First-principles data

gaseous In2(mmp)2(Me)4 in the saturated vapor over solid In2(mmp)2(Me)4 (molecular solid, P21/c, 2 f.u. per primitive cell) was studied in rev-vdW-DF2 (remark: this method missed its lab check on differences between like compounds; melting and decomposition are ignored; this method overstates metal-organics' vapor pressures, on average over tenfold; this functional's sublimation energies depend on the pseudopotentials), where its mole fraction (at the temperature where the vapor pressure is 1 Torr) equals 1.
gaseous In2(C8H18As)2(Et)4 in the saturated vapor over solid In2(C8H18As)2(Et)4 (C8H18As has SMILES CC(C)(C)[As-]C(C)(C)C) (molecular solid, P2/c, 2 f.u. per primitive cell) was studied in r2SCAN+rVV10//rev-vdW-DF2 (remark: the same calculation in rev-vdW-DF2 missed its lab check on differences between like compounds; melting and decomposition are ignored), where its mole fraction (at the temperature where the vapor pressure is 1 Torr) equals 0.97.
gaseous Al3(C6H18PSi2)3H6 in the saturated vapor over solid Al3(C6H18PSi2)3H6 (C6H18PSi2 has SMILES C[Si](C)(C)[P-][Si](C)(C)C) (molecular crystal, space group P63) was studied in r2SCAN+rVV10//rev-vdW-DF2 (remark: the same calculation in rev-vdW-DF2 missed its lab check on differences between like compounds; melting and decomposition are ignored), where its mole fraction (at the temperature where the vapor pressure is 1 Torr) equals 1.
gaseous AlC5H15N2 in the saturated vapor over solid Al2(NMe2)4(Me)2 (molecular crystal, space group P21/c, 4 formula units per primitive cell, hypothetical packing copied from the Ga analogue, an ordered model of a disordered crystal) was studied in r2SCAN-D4//rev-vdW-DF2 (remark: the same calculation in rev-vdW-DF2 missed its lab check on differences between like compounds; melting and decomposition are ignored; this method overstates metal-organics' vapor pressures, on average over tenfold), where its mole fraction (at the temperature where the vapor pressure is 1 Torr) equals 1.6e-09.
gaseous Ga2(C7H10F6NO2)2(Me)4 in the saturated vapor over solid Ga2(C7H10F6NO2)2(Me)4 (C7H10F6NO2 has SMILES COCCNCC([O-])(C(F)(F)F)C(F)(F)F) (molecular crystal, space group P21/c, Z = 2 in the primitive cell, hypothetical structure based on the In analogue) was studied in r2SCAN-D4//rev-vdW-DF2 (remark: the same calculation in rev-vdW-DF2 missed its lab check on differences between like compounds; melting and decomposition are ignored; this method overstates metal-organics' vapor pressures, on average over tenfold; the molecule's bonds changed as the crystal relaxed, so its structure may be wrong; the molecule's bonding changes as it leaves the crystal), where its mole fraction (at the temperature where the vapor pressure is 1 Torr) equals 1.7e-07.
Within PBE0-D4//rev-vdW-DF2, gaseous HfC17H35NO5 in the saturated vapor over solid Hf2(C8H14NO2)2(OiPr)6 (C8H14NO2 has SMILES COCCN=C(C)C=C(C)[O-]) (hypothetical molecular crystal built by substitution in the Zr analogue's structure, P1̄, 1 f.u. in the primitive cell) (remark: the same calculation in rev-vdW-DF2 missed its lab check on differences between like compounds; melting and decomposition are ignored; this method overstates metal-organics' vapor pressures, on average over tenfold) is found to have a mole fraction (at the temperature where the vapor pressure is 1 Torr) of 0.66.
gaseous AlC4H13N2 in the saturated vapor over solid Al2(C2H7N2)2(Me)4 (C2H7N2 has SMILES CN(C)[NH-]) (hypothetical molecular crystal built by substitution in the Ga analogue's structure, P1̄, 1 f.u. in the primitive cell) was studied in r2SCAN+rVV10//rev-vdW-DF2 (remark: the same calculation in rev-vdW-DF2 missed its lab check on differences between like compounds; melting and decomposition are ignored; a very soft mode may overstate the entropy and pressure), where its mole fraction (at the temperature where the vapor pressure is 1 Torr) equals 3.1e-09.
Within PBE0-D4//rev-vdW-DF2, gaseous Mg4(OiPr)4(Me)4 in the saturated vapor over solid Mg4(OiPr)4(Me)4 (molecular crystal, space group P2/c, 2 formula units per primitive cell) (remark: the same calculation in rev-vdW-DF2 missed its lab check on differences between like compounds; melting and decomposition are ignored; this method overstates metal-organics' vapor pressures, on average over tenfold) is found to have a mole fraction (at the temperature where the vapor pressure is 1 Torr) of 1.
gaseous Ga2(tBu)4(CH5N2)2 in the saturated vapor over solid Ga2(tBu)4(CH5N2)2 (CH5N2 has SMILES C[N-]N) (molecular crystal, space group P21/c, 2 formula units per primitive cell, hypothetical packing copied from the Al analogue, an ordered model of a disordered crystal) was studied in r2SCAN+rVV10//rev-vdW-DF2 (remark: the same calculation in rev-vdW-DF2 missed its lab check on differences between like compounds; melting and decomposition are ignored), where its mole fraction (at the temperature where the vapor pressure is 1 Torr) equals 1.
Within r2SCAN+rVV10//rev-vdW-DF2, gaseous Nb2(OiPr)8(OMe)2 in the saturated vapor over solid Nb2(OiPr)8(OMe)2 (hypothetical molecular crystal built by substitution in the Ta analogue's structure, P1̄, 1 f.u. in the primitive cell) (remark: the same calculation in rev-vdW-DF2 missed its lab check on differences between like compounds; melting and decomposition are ignored; a very soft mode may overstate the entropy and pressure) is found to have a mole fraction (at the temperature where the vapor pressure is 1 Torr) of 0.021.
gaseous Ga2(C3H7S)6 in the saturated vapor over solid Ga2(C3H7S)6 (C3H7S has SMILES CC(C)[S-]) (molecular crystal, P1̄, 1 formula unit per primitive cell, model packing from the Al analogue (not observed), disordered crystal approximated by an ordered cell) was studied in r2SCAN+rVV10//rev-vdW-DF2 (remark: the same calculation in rev-vdW-DF2 missed its lab check on differences between like compounds; melting and decomposition are ignored), where its mole fraction (at the temperature where the vapor pressure is 1 Torr) equals 0.29.